{"formula": "near-interface regular Si-Si bond in Si4O5N2 on Si(001)", "case": "1.0 Å into the Si from interface 1, total charge 0, reaction: Si-Si + HF → Si-F + H-Si", "xc": "HISS", "remark": "one path at one site in one model; not checked against measurements", "energy of the reaction-path starting point relative to the neutral site and HF at infinite separation [eV]": -0.09, "TS energy referenced to the separated reactants, neutral site and gas-phase HF [eV]": 1.49, "final-state energy, EFS, with the bare neutral site and HF in the gas phase as the energy zero [eV]": -0.63}
{"formula": "O-vacancy defect near the interface of an amorphous SiO2 film on amorphous InGaZnO4", "case": "5.9 Å into the amorphous SiO2 from interface 2, total charge 0, reaction: Si-Si + HF → Si-F + H-Si", "xc": "RPBE", "remark": "one path at one site in one model; may include a change elsewhere in the stack; the reactants have a lower arrangement; not checked against measurements", "energy of the reaction-path starting point relative to the neutral site and HF at infinite separation [eV]": 0.12}